First-principles data

ScHf5N5 (C2/m) / r2SCAN / volume 12.6 Å³ per atom